Simulation summary

crystal & system & functional & remark & energy of mixing from InGaO2 and NaGaO2 as such sheets [meV/atom] \\
\hline
NaIn2Ga3O6 & sheet & PET-OMat-S (machine-learned potential) & doubtful: the cell and its end members may not have kept one structure & -62.80 \\